Simulation summary

Formula & Symmetry & Method & Remark & Energy of mixing ΔE_mix (reference states: CuCo3Al2 and NiCo3Al2, both in space group P4/mmm) [meV atom⁻¹] \\
\hline
CuNiCo6Al4 & I4/mmm & DFT (LDA) & doubtful: it includes the strain energy of another functional's geometry & 1.617 \\